{"compound": "TiCo3", "space_group": "R-3m, rhombohedral", "method": "PBEsol+DMFT", "largest lasting moment of a d shell in the paramagnet [μB]": 0.449, "largest instantaneous moment of a d shell [μB]": 1.619, "mass enhancement of the quasiparticles": 1.624}
{"compound": "In5GaAl2As8", "space_group": "Amm2", "method": "PET-OMat-S (machine-learned potential)", "bulk modulus [GPa]": 54}
{"compound": "NbTi5Si6", "space_group": "Immm, orthorhombic", "system": "neutral interstitial C atom (C_i), 24-atom host supercell", "method": "r2SCAN meta-GGA", "remark": "doubtful: the average over energy may be far from the value at the Fermi level itself, and can even change the other way", "density of states within about 0.4 eV of the Fermi level [states/eV per atom]": 0.548}
{"compound": "InGa5Al2P2As6", "space_group": "Fmm2", "method": "PET-OMat-S (machine-learned potential)", "bulk modulus [GPa]": 63}
{"compound": "ZrCuGa", "space_group": "F-43m", "system": "neutral Zr-on-Ga antisite, 48-atom cell, from the pure elements", "method": "HSE06 hybrid DFT", "remark": "doubtful: it includes the strain energy of another functional's geometry", "formation energy [eV]": 4.37}
{"compound": "BaFeP", "space_group": "P4/nmm, tetragonal", "system": "(100) face, film 5.7 angstroms in thickness", "method": "r2SCAN+SOC", "density of states within about 0.2 eV of the Fermi level [states/eV per atom]": 0.536, "largest spin moment on one atom [μB]": 2.739, "largest orbital moment on one atom, in size [μB]": 0.045}
{"compound": "IrRh2Co4", "space_group": "C2/m, monoclinic", "system": "substitutional Ag on the Rh site (Ag_Rh), 1/10 substitution", "method": "HSE06 hybrid DFT", "remark": "doubtful: it includes the strain energy of another functional's geometry", "substitution energy [eV]": 0.87}
{"compound": "Rb2VBr6", "space_group": "Fm-3m, cubic", "method": "DFT (PBEsol)", "density of states within about 0.4 eV of the Fermi level [states/eV per atom]": 0.444, "spin polarisation near the Fermi level [%]": 96.79, "largest spin moment on one atom [μB]": 1.054}